Calculations on a Zn atom (bonded to 4 O; 3.75 Å from the defect) at interstitial H (charge -1; as H on metal; nearest metals In at 1.9 Å, In at 1.9 Å, Zn at 2.9 Å, Ga at 3.1 Å and Zn at 3.7 Å) in a-InGaZnO4 (cooling rate 270 K/ps) with DFT-r2SCAN (remark: such values missed their lab check; a learned potential made the glass; usually not the lowest form at this charge) yield a ⁶⁷Zn quadrupolar coupling constant C_Q of 25.2 MHz and an asymmetry parameter of the nuclear quadrupole interaction of 0.44.

With HSE06 on r²SCAN geometries, we obtain for an O atom (bonded to 3 Ga; 3.78 Å from the defect) at an O vacancy holding one H (charge -1; as H on metal; the missing O was bonded to 2 Ga and 1 Zn; nearest metals Ga at 1.9 Å, Zn at 1.9 Å, Ga at 2.4 Å, Zn at 3.2 Å and Ga at 3.3 Å) in amorphous ternary oxide containing gallium and zinc in a mole ratio of 1 to 1 (remark: such values missed their lab check; a learned potential made the glass; metals trap two of the electrons, and in HSE06 such forms are almost never as stable as charge +1) a ¹⁷O quadrupolar coupling constant C_Q of 6.23 MHz.